InTm2 (P63/mmc), at a pressure of 4 GPa | HISS (remark: doubtful: the cells may be in different spin or electronic states, so their differences needn't come from the stated change) | density of states within about 0.2 eV of the Fermi level 0.160 states/eV per atom | spin polarisation near the Fermi level -4.39 % | largest spin moment on one atom 2.003 μB